First-principles data

Ge (space group Fd-3m), ordered substitutional alloy with Si occupying 1/8 of the Ge sites, P-43m Ge7Si cell, zero net charge, [111] tensile loading, transverse and shear stresses relaxed
functional: GGA-PBEsol
true tensile stress at 1% strain: 1.40 GPa
true tensile stress at 2.5% strain: 3.43 GPa
true tensile stress at 5% strain: 6.42 GPa
true tensile stress at 7.5% strain: 8.91 GPa
true tensile stress at 10% strain: 11.4 GPa
true tensile stress at 12.5% strain: 13.0 GPa

Si (space group Fd-3m), uniaxial tension along [111] superimposed on a constant hydrostatic tensile stress of 2 GPa, other stress components relaxed, stress and strain relative to the hydrostatic state
functional: r²SCAN
true tensile stress at 15% strain: 18.7 GPa
true tensile stress at 17.5% strain: 19.1 GPa
true tensile stress at 20% strain: 18.7 GPa

In (space group I4/mmm), body-centred tetragonal structure, in tension along [100], other stresses relaxed
functional: RPBE
remark: in r2SCAN the structure is unstable, or nearly so, even before it's strained; so low a stress is rough, and there may be a later peak
true tensile stress at 1% strain: 0.06 GPa
true tensile stress at 2.5% strain: 0.21 GPa
true tensile stress at 5% strain: 0.43 GPa
true tensile stress at 7.5% strain: 0.60 GPa
true tensile stress at 8.8% strain: 0.64 GPa
true tensile stress at 9.3% strain: 0.64 GPa

Mo (space group Im-3m), [100] tensile deformation with full transverse and shear relaxation
functional: RPBE
true tensile stress at 12.5% strain: 27.4 GPa
true tensile stress at 13.8% strain: 27.1 GPa
true tensile stress at 15% strain: 25.9 GPa

C (space group Fd-3m), constant hydrostatic P = 8 GPa, tension ∥ [100], other σ_ij relaxed, σ and ε referenced to the state under P alone
functional: r²SCAN
true tensile stress at 1% strain: 11.2 GPa
true tensile stress at 2.5% strain: 27.6 GPa
true tensile stress at 5% strain: 54.0 GPa
true tensile stress at 7.5% strain: 79.0 GPa
true tensile stress at 10% strain: 102.3 GPa
true tensile stress at 12.5% strain: 123.9 GPa

MoSi2 (space group I4/mmm), C11b structure, in tension along [111], other stresses relaxed
functional: GGA-PBEsol
remark: past the first instability in r2SCAN
true tensile stress at 12.5% strain: 36.3 GPa
true tensile stress at 15% strain: 38.6 GPa
true tensile stress at 17.5% strain: 39.3 GPa
true tensile stress at 18.2% strain: 39.0 GPa
true tensile stress at 18.8% strain: 38.9 GPa
true tensile stress at 19.4% strain: 38.0 GPa

BN (space group F-43m), [110] tensile deformation with full transverse and shear relaxation
functional: r²SCAN
remark: past the first instability in r2SCAN
true tensile stress at 15% strain: 80.0 GPa
true tensile stress at 17.5% strain: 84.2 GPa
true tensile stress at 20% strain: 86.2 GPa
true tensile stress at 22.5% strain: 86.2 GPa
true tensile stress at 25% strain: 84.6 GPa
true tensile stress at 27.5% strain: 81.2 GPa

ZnO (space group P63mc), wurtzite structure, in tension along [10-10], other stresses relaxed
functional: r²SCAN
true tensile stress at 13.8% strain: 17.6 GPa
true tensile stress at 14.5% strain: 17.9 GPa
true tensile stress at 15% strain: 17.7 GPa

WSi2 (space group I4/mmm), C11b structure, [100] tension at a constant hydrostatic pressure of 4 GPa, other stress components relaxed, stress and strain relative to the hydrostatic state
functional: GGA-PBEsol
true tensile stress at 1% strain: 4.10 GPa
true tensile stress at 2.5% strain: 9.77 GPa
true tensile stress at 5% strain: 18.2 GPa
true tensile stress at 7.5% strain: 25.5 GPa
true tensile stress at 10% strain: 31.6 GPa
true tensile stress at 12.5% strain: 36.5 GPa

AlN (space group P63mc), ordered alloy with B on 1 of 6 Al sites, wurtzite structure, neutral Al5BN6 cell of symmetry P31m, in tension along [0001], other stresses relaxed
functional: r²SCAN
remark: past the peak, where the crystal may have given way
true tensile stress at 9.1% strain: 26.6 GPa

GaAs (space group F-43m), uniaxial tension along [100] superimposed on a constant hydrostatic tensile stress of 2 GPa, other stress components relaxed, stress and strain relative to the hydrostatic state
functional: RPBE
true tensile stress at 1% strain: 0.68 GPa
true tensile stress at 2.5% strain: 1.72 GPa
true tensile stress at 5% strain: 3.48 GPa
true tensile stress at 7.5% strain: 5.21 GPa
true tensile stress at 10% strain: 6.86 GPa
true tensile stress at 12.5% strain: 8.38 GPa

SiC (space group P6_3mc), 4H, uniaxial tensile stress along [2-1-10]
functional: r²SCAN
true tensile stress at 15% strain: 49.3 GPa
true tensile stress at 17.5% strain: 53.3 GPa
true tensile stress at 20% strain: 56.2 GPa
true tensile stress at 22.5% strain: 58.3 GPa
true tensile stress at 25% strain: 59.5 GPa
true tensile stress at 27.5% strain: 60.0 GPa

Al (space group Fm-3m), [221] tensile deformation with full transverse and shear relaxation
functional: r²SCAN
true tensile stress at 1% strain: 1.14 GPa
true tensile stress at 2.5% strain: 2.68 GPa
true tensile stress at 5% strain: 4.86 GPa
true tensile stress at 7.5% strain: 6.40 GPa
true tensile stress at 10% strain: 7.22 GPa
true tensile stress at 12.5% strain: 7.34 GPa

Si3N4 (space group P63/m), β-Si3N4-type structure, in tension along [0001], other stresses relaxed
functional: r²SCAN
true tensile stress at 26.9% strain: 55.8 GPa

NiAl (space group Pm-3m), [100] tensile deformation with full transverse and shear relaxation
functional: r²SCAN
remark: past the first instability in r2SCAN
true tensile stress at 40% strain: 33.1 GPa
true tensile stress at 42.5% strain: 35.8 GPa
true tensile stress at 45% strain: 38.1 GPa
true tensile stress at 47.5% strain: 40.0 GPa
true tensile stress at 50% strain: 41.7 GPa
true tensile stress at 52.5% strain: 42.9 GPa

Rh (space group Fm-3m), constant hydrostatic P = 4 GPa, tension ∥ [100], other σ_ij relaxed, σ and ε referenced to the state under P alone
functional: r²SCAN
remark: run without spin, though a magnetic state lies lower at the highest stress; past the first instability in r2SCAN
true tensile stress at 12.5% strain: 32.2 GPa
true tensile stress at 15% strain: 34.6 GPa
true tensile stress at 17.5% strain: 35.8 GPa
true tensile stress at 20% strain: 36.7 GPa
true tensile stress at 22.5% strain: 37.7 GPa
true tensile stress at 25% strain: 38.6 GPa

SiO2 (space group P3_121), α-quartz type, under purely uniaxial tensile stress along [10-11]
functional: GGA-PBEsol
remark: the indices depend on the axes' setting, which may be turned 180° about c from the usual one
true tensile stress at 12.5% strain: 15.0 GPa
true tensile stress at 15% strain: 20.0 GPa
true tensile stress at 17.5% strain: 25.1 GPa
true tensile stress at 20% strain: 30.1 GPa
true tensile stress at 22.5% strain: 34.9 GPa
true tensile stress at 25% strain: 39.3 GPa

Al2O3 (space group R-3c), α-Al2O3 structure type, tensile axis ∥ [2-1-13], other σ_ij = 0
functional: RPBE
true tensile stress at 1% strain: 3.59 GPa
true tensile stress at 2.5% strain: 8.52 GPa
true tensile stress at 5% strain: 15.4 GPa
true tensile stress at 6.2% strain: 17.9 GPa
true tensile stress at 7.5% strain: 19.7 GPa
true tensile stress at 8.6% strain: 20.3 GPa

TiN (space group Fm-3m), in tension along [111], other stresses relaxed
functional: r²SCAN
true tensile stress at 1% strain: 4.57 GPa
true tensile stress at 2.5% strain: 11.3 GPa
true tensile stress at 5% strain: 22.1 GPa
true tensile stress at 7.5% strain: 32.5 GPa
true tensile stress at 10% strain: 42.5 GPa
true tensile stress at 12.5% strain: 52.0 GPa

GaN (space group P6_3mc), ordered substitutional alloy with In occupying 1/6 of the Ga sites, wurtzite, charge-neutral Ga5InN6 supercell, space group P31m, uniaxial tension along [0001], other stress components relaxed
functional: RPBE
true tensile stress at 1% strain: 2.78 GPa
true tensile stress at 2.5% strain: 6.88 GPa
true tensile stress at 5% strain: 13.2 GPa
true tensile stress at 7.5% strain: 18.6 GPa
true tensile stress at 10% strain: 22.5 GPa
true tensile stress at 11.6% strain: 23.4 GPa

W (space group Im-3m), [100] tensile deformation with full transverse and shear relaxation
functional: GGA-PBEsol
true tensile stress at 1% strain: 4.24 GPa
true tensile stress at 2.5% strain: 10.0 GPa
true tensile stress at 5% strain: 18.3 GPa
true tensile stress at 7.5% strain: 24.7 GPa
true tensile stress at 10% strain: 28.4 GPa
true tensile stress at 12.5% strain: 29.6 GPa

Cu (space group Fm-3m), [100] tensile deformation with full transverse and shear relaxation
functional: GGA-PBEsol
remark: past the first instability in r2SCAN
true tensile stress at 25% strain: 25.7 GPa
true tensile stress at 27.5% strain: 27.1 GPa
true tensile stress at 30% strain: 28.1 GPa
true tensile stress at 32.5% strain: 28.8 GPa
true tensile stress at 35% strain: 29.2 GPa
true tensile stress at 37.5% strain: 29.4 GPa

Nb (space group Im-3m), [100] tensile deformation with full transverse and shear relaxation
functional: r²SCAN
remark: past the first instability in r2SCAN
true tensile stress at 7.5% strain: 10.7 GPa
true tensile stress at 10% strain: 13.6 GPa
true tensile stress at 12.5% strain: 15.6 GPa
true tensile stress at 15% strain: 17.0 GPa
true tensile stress at 17.5% strain: 17.8 GPa
true tensile stress at 18.8% strain: 17.4 GPa

TaN (space group P-6m2), WC-type, uniaxial strain perpendicular to (11-20), lateral lattice parameters fixed
functional: r²SCAN
true tensile stress at 1.2% strain: 7.77 GPa
true tensile stress at 3% strain: 18.4 GPa
true tensile stress at 6% strain: 33.7 GPa
true tensile stress at 9% strain: 45.7 GPa
true tensile stress at 12% strain: 55.0 GPa
true tensile stress at 15% strain: 62.0 GPa

CoSi2 (space group Fm-3m), CaF2 prototype, tensile axis ∥ [111], constant hydrostatic P = 4 GPa, other σ_ij relaxed, σ = ε = 0 under pressure alone
functional: RPBE
remark: past the first instability in r2SCAN
true tensile stress at 25% strain: 31.3 GPa
true tensile stress at 27.5% strain: 32.9 GPa
true tensile stress at 30% strain: 33.5 GPa
true tensile stress at 32.5% strain: 33.4 GPa
true tensile stress at 35% strain: 32.3 GPa

LiNbO3 (space group R3c), LiNbO3-type, uniaxial tension along [10-1-1], other stress components relaxed
functional: r²SCAN
true tensile stress at 1% strain: 1.50 GPa
true tensile stress at 2.5% strain: 3.46 GPa
true tensile stress at 5% strain: 6.03 GPa
true tensile stress at 7.5% strain: 7.46 GPa
true tensile stress at 8.8% strain: 7.79 GPa
true tensile stress at 10% strain: 7.71 GPa

PtAl2 (space group Fm-3m), cubic fluorite phase, [100] tensile loading, zero lateral and shear stresses
functional: RPBE
remark: past the first instability in r2SCAN
true tensile stress at 25% strain: 18.1 GPa
true tensile stress at 27.5% strain: 20.1 GPa
true tensile stress at 30% strain: 22.1 GPa
true tensile stress at 32.5% strain: 24.1 GPa
true tensile stress at 35% strain: 26.1 GPa
true tensile stress at 37.5% strain: 27.8 GPa

InP (space group F-43m), ordered substitutional alloy with Sc occupying 1/8 of the In sites, F-43m In7ScP8 cell, zero net charge, [111] tensile loading, transverse and shear stresses relaxed
functional: RPBE
true tensile stress at 1% strain: 0.85 GPa
true tensile stress at 2.5% strain: 2.12 GPa
true tensile stress at 5% strain: 4.16 GPa
true tensile stress at 7.5% strain: 6.02 GPa
true tensile stress at 10% strain: 7.57 GPa
true tensile stress at 12.5% strain: 8.70 GPa

NiSi (space group Pnma), MnP-type structure, axes b < a < c, in tension along [011], other stresses relaxed
functional: GGA-PBEsol
remark: not well converged with the k-mesh, so an early peak may not be real
true tensile stress at 1% strain: 2.37 GPa
true tensile stress at 2.5% strain: 5.49 GPa
true tensile stress at 5% strain: 9.05 GPa
true tensile stress at 6.2% strain: 9.70 GPa
true tensile stress at 7.5% strain: 9.90 GPa
true tensile stress at 8.2% strain: 9.91 GPa

CaF2 (space group Fm-3m), cubic fluorite phase, [100] tensile loading, zero lateral and shear stresses
functional: RPBE
remark: past the first instability in r2SCAN
true tensile stress at 42.5% strain: 31.6 GPa
true tensile stress at 45% strain: 31.8 GPa
true tensile stress at 47.5% strain: 32.0 GPa
true tensile stress at 50% strain: 32.0 GPa
true tensile stress at 52.5% strain: 31.9 GPa
true tensile stress at 55% strain: 31.7 GPa

Ir (space group Fm-3m), uniaxial strain ε_zz, z ⊥ (100), ε_xx = ε_yy = ε_xy = 0
functional: r²SCAN
remark: past the first instability in r2SCAN
true tensile stress at 30% strain: 56.9 GPa

Au (space group Fm-3m), in tension along [111], other stresses relaxed
functional: r²SCAN
remark: past the first instability in r2SCAN
true tensile stress at 7.5% strain: 5.09 GPa
true tensile stress at 10% strain: 6.23 GPa
true tensile stress at 12.5% strain: 6.99 GPa
true tensile stress at 15% strain: 7.46 GPa
true tensile stress at 16.7% strain: 7.60 GPa
true tensile stress at 17.5% strain: 7.58 GPa